{"compound": "L12 ScPt3", "space_group": "Pm-3m", "system": "(111) surface, 4.6 Å film", "method": "PBE", "electronic DOS in a window of about ±0.2 eV centered on the Fermi energy [states/eV per atom]": 1.157}
{"compound": "PtNiSi2", "space_group": "Pmc2_1", "system": "(010) face, slab thickness = 5.9 Å", "method": "PBE", "electronic DOS in a window of about ±0.2 eV centered on the Fermi energy [states/eV per atom]": 0.634}
{"compound": "RuRhAl2", "space_group": "P4/mmm", "system": "(110) face, slab thickness = 4.2 Å", "method": "LDA", "electronic DOS in a window of about ±0.2 eV centered on the Fermi energy [states/eV per atom]": 1.023}
{"compound": "Pd5Ni", "space_group": "P-3m1", "system": "(10-10) face, slab thickness = 4.8 Å", "method": "PBE", "electronic DOS in a window of about ±0.2 eV centered on the Fermi energy [states/eV per atom]": 1.802, "spin polarization near the Fermi level [%]": -29.51, "largest local spin magnetic moment μ_spin [Bohr magnetons]": 0.959}
{"compound": "AuCd-type MoPt", "system": "(100) face, slab thickness = 6.8 Å", "method": "PBE", "electronic DOS in a window of about ±0.2 eV centered on the Fermi energy [states/eV per atom]": 1.165}
{"compound": "In2Al2Se3Te3", "space_group": "Pm", "system": "two-dimensional (2D) nanosheet, 2L", "method": "PBE+D4", "electronic DOS in a window of about ±0.2 eV centered on the Fermi energy [states/eV per atom]": 0.094}
{"compound": "CaCo2As2", "space_group": "I4/mmm", "system": "(101) face, slab thickness = 7.4 Å", "method": "PBEsol", "electronic DOS in a window of about ±0.2 eV centered on the Fermi energy [states/eV per atom]": 0.611, "largest local spin magnetic moment μ_spin [Bohr magnetons]": 0.000}
{"compound": "sodium iron arsenide (NaFeAs)", "space_group": "P4/nmm", "method": "r2SCAN", "electronic DOS in a window of about ±0.2 eV centered on the Fermi energy [states/eV per atom]": 0.459}
{"compound": "ordered Ta0.5Nb0.5C", "space_group": "P-6m2", "method": "PBE", "electronic DOS in a window of about ±0.2 eV centered on the Fermi energy [states/eV per atom]": 0.433, "mean magnitude of the group velocity on the Fermi surface [10⁵ m/s]": 6.170}
{"compound": "alpha-ZrSi", "space_group": "Pnma", "system": "(001) surface, 7.9 Å film", "method": "PBEsol", "electronic DOS in a window of about ±0.2 eV centered on the Fermi energy [states/eV per atom]": 0.862}
{"compound": "WTiO4", "space_group": "I-4m2", "method": "r2SCAN", "electronic DOS in a window of about ±0.2 eV centered on the Fermi energy [states/eV per atom]": 0.277}
{"compound": "Fe2CoCu", "space_group": "Pmmm", "method": "PBEsol", "electronic DOS in a window of about ±0.2 eV centered on the Fermi energy [states/eV per atom]": 0.918, "mean magnitude of the group velocity on the Fermi surface [10⁵ m/s]": 2.956, "spin polarization near the Fermi level [%]": -62.15, "largest local spin magnetic moment μ_spin [Bohr magnetons]": 2.601}
{"compound": "Ti2AlN", "space_group": "P6_3/mmc", "method": "LDA", "electronic DOS in a window of about ±0.2 eV centered on the Fermi energy [states/eV per atom]": 0.470}
{"compound": "cementite (iron carbide)", "space_group": "Pnma", "system": "(100) face, slab thickness = 10.0 Å", "method": "PBE", "electronic DOS in a window of about ±0.2 eV centered on the Fermi energy [states/eV per atom]": 0.856, "spin polarization near the Fermi level [%]": -33.53, "largest local spin magnetic moment μ_spin [Bohr magnetons]": 2.559}
{"compound": "HfTiN", "space_group": "Cmmm", "system": "(010) face, slab thickness = 7.5 Å", "method": "rev-vdW-DF2", "electronic DOS in a window of about ±0.2 eV centered on the Fermi energy [states/eV per atom]": 0.917}
{"compound": "MnFeTe2", "space_group": "P-3m1", "system": "(11-20) face, slab thickness = 6.2 Å", "method": "PBE", "electronic DOS in a window of about ±0.2 eV centered on the Fermi energy [states/eV per atom]": 0.957, "spin polarization near the Fermi level [%]": -44.54, "largest local spin magnetic moment μ_spin [Bohr magnetons]": 3.709}
{"compound": "RuCo3Ni2", "space_group": "P3m1", "method": "PBEsol", "electronic DOS in a window of about ±0.2 eV centered on the Fermi energy [states/eV per atom]": 1.136, "spin polarization near the Fermi level [%]": -49.22, "largest local spin magnetic moment μ_spin [Bohr magnetons]": 1.730}
{"compound": "Ti2Ag", "space_group": "I4/mmm", "system": "(110) face, slab thickness = 4.0 Å", "method": "LDA (VWN)", "electronic DOS in a window of about ±0.2 eV centered on the Fermi energy [states/eV per atom]": 1.477}
{"compound": "fcc lanthanum", "system": "(001) face, slab thickness = 20.6 Å", "method": "r2SCAN", "electronic DOS in a window of about ±0.2 eV centered on the Fermi energy [states/eV per atom]": 1.664}
{"compound": "CoAu", "space_group": "P4/mmm", "system": "(110) surface, 9.8 Å film", "method": "PBEsol", "electronic DOS in a window of about ±0.2 eV centered on the Fermi energy [states/eV per atom]": 1.478, "spin polarization near the Fermi level [%]": -80.36, "largest local spin magnetic moment μ_spin [Bohr magnetons]": 1.881}
{"compound": "CoPtSi4", "space_group": "R-3m", "system": "(11-20) surface, 3.9 Å film", "method": "PBE", "electronic DOS in a window of about ±0.2 eV centered on the Fermi energy [states/eV per atom]": 0.433}
{"compound": "CrGeTe2", "space_group": "Pnnm", "method": "PBEsol", "electronic DOS in a window of about ±0.2 eV centered on the Fermi energy [states/eV per atom]": 0.276, "spin polarization near the Fermi level [%]": 94.06, "largest local spin magnetic moment μ_spin [Bohr magnetons]": 3.649}
{"compound": "Co2Al3", "space_group": "C2/m", "method": "PBE", "electronic DOS in a window of about ±0.2 eV centered on the Fermi energy [states/eV per atom]": 0.533}
{"compound": "LaBi2", "space_group": "Cmce", "system": "(110) surface, 9.2 Å film", "method": "r2SCAN", "electronic DOS in a window of about ±0.2 eV centered on the Fermi energy [states/eV per atom]": 0.785}